First-principles data

SrNbO$_{2}$S (space group P4/mmm, No. 123) by PBE (remark: doubtful: it includes the strain energy of another functional's geometry) => enthalpy of formation -2.25 eV atom⁻¹
HfSi$_{6}$C$_{7}$ (space group R3m, No. 160) by MACE-MPA-0 (machine-learned potential) => enthalpy of formation -0.15 eV atom⁻¹
RhNiAl2 (space group P4/mmm) by MACE-MPA-0 (machine-learned potential) => enthalpy of formation -0.87 eV atom⁻¹
WS2 (space group Pa-3) by rev-vdW-DF2 => enthalpy of formation -0.31 eV atom⁻¹ [experiment: WS2 (C7, P63/mmc): formation enthalpy = -259.4 kJ/mol, or -0.8962 eV/atom (298.15 K)]
rock salt AlP by PBEsol => enthalpy of formation -0.37 eV atom⁻¹ [experiment: AlP (F-43m): formation enthalpy = -166.5 kJ/mol (single crystal, 298 K)]
K$_{2}$PbCuBr$_{6}$ (space group Fm$\bar{3}$m, No. 225) by PET-OMat-S (machine-learned potential) => enthalpy of formation -1.15 eV atom⁻¹
Mn2SnO4 (space group Imma) by PBE+U => enthalpy of formation -2.06 eV atom⁻¹
ZrTi$_{7}$Si$_{8}$ (space group Amm2, No. 38) by PBEsol => enthalpy of formation -0.61 eV atom⁻¹
NbTaAl$_{10}$ (space group R$\bar{3}$, No. 148) by TPSS (remark: doubtful: it includes the strain energy of another functional's geometry) => enthalpy of formation -0.22 eV atom⁻¹
NbCrN$_{2}$ (space group P$\bar{6}$m2, No. 187) by MACE-MPA-0 (machine-learned potential) => enthalpy of formation -0.64 eV atom⁻¹
SrScB$_{4}$C$_{4}$ (space group P4/m, No. 83) by PET-OMAD-S (machine-learned potential) => enthalpy of formation -0.31 eV atom⁻¹
TaNbMo$_{2}$Al$_{12}$ (space group Pmmm, No. 47) by LDA (remark: doubtful: it includes the strain energy of another functional's geometry) => enthalpy of formation -0.33 eV atom⁻¹
Hg$_{2}$SSe (space group R$\bar{3}$m, No. 166) by PBEsol => enthalpy of formation -0.12 eV atom⁻¹
Ba$_{2}$TiSnO$_{6}$ (space group Fm$\bar{3}$m, No. 225) by PBE (remark: doubtful: it includes the strain energy of another functional's geometry) => enthalpy of formation -2.63 eV atom⁻¹
SnSSe (space group P$\bar{3}$m1, No. 164) by PBE+D3(BJ) => enthalpy of formation -0.44 eV atom⁻¹
antifluorite Mg$_{2}$Ge (space group Fm$\bar{3}$m, No. 225) by revTPSS => enthalpy of formation -0.30 eV atom⁻¹ [experiment: formation enthalpy = -27.53 kcal/mol (298 K)]
TaMo3Se8 (space group Imm2) by PBE+D3(BJ) => enthalpy of formation -0.70 eV atom⁻¹
Y$_{3}$Sc$_{2}$InN$_{6}$ (space group P3m1, No. 156) by PET-OMAD-S (machine-learned potential) => enthalpy of formation -1.57 eV atom⁻¹
Pt$_{3}$Cd$_{3}$Zn$_{2}$ (space group Pmm2, No. 25) by PET-OMAD-S (machine-learned potential) => enthalpy of formation -0.23 eV atom⁻¹
Rb$_{5}$PCl$_{2}$ (space group P4/mmm, No. 123) by PBE+D3 (remark: doubtful: it includes the strain energy of another functional's geometry) => enthalpy of formation -1.00 eV atom⁻¹
HfWSiGe (space group Pmmm) by PBE => enthalpy of formation -0.06 eV atom⁻¹
InBSb$_{2}$ (space group P$\bar{4}$m2, No. 115) by PET-MAD-S 1.6 (machine-learned potential) => enthalpy of formation 0.29 eV atom⁻¹
HfNb$_{3}$O$_{8}$ (space group Immm, No. 71) by PBE => enthalpy of formation -2.75 eV atom⁻¹
HfZr$_{3}$C$_{4}$ (space group C2/m, No. 12) by PBE => enthalpy of formation -0.95 eV atom⁻¹
MoWO$_{5}$ (space group Amm2, No. 38) by PBEsol => enthalpy of formation -2.06 eV atom⁻¹
Ca4Nb2O9 (space group P-3m1) by SCAN (remark: doubtful: it includes the strain energy of another functional's geometry) => enthalpy of formation -3.16 eV atom⁻¹
InGa$_{2}$AsBi$_{2}$ (space group Cm, No. 8) by PBE => enthalpy of formation -0.07 eV atom⁻¹
TaNbSe$_{5}$ (space group Pm, No. 6) by PBEsol (remark: doubtful: it includes the strain energy of another functional's geometry) => enthalpy of formation -0.37 eV atom⁻¹
YTe (space group P6$_{3}$/mmc, No. 194) by PBE => enthalpy of formation -1.33 eV atom⁻¹
Pb2NbSnO6 (space group P4/mmm) by SCAN (remark: doubtful: it includes the strain energy of another functional's geometry) => enthalpy of formation -1.85 eV atom⁻¹
21R-SiC (space group R3m) by SCAN (remark: doubtful: it includes the strain energy of another functional's geometry) => enthalpy of formation -0.34 eV atom⁻¹ [experiment: SiC (cubic, beta, F-43m): formation enthalpy = -65.3 kJ/mol (298.15 K)]
TaTi$_{3}$Si$_{4}$ (space group Pmmm, No. 47) by PBE => enthalpy of formation -0.46 eV atom⁻¹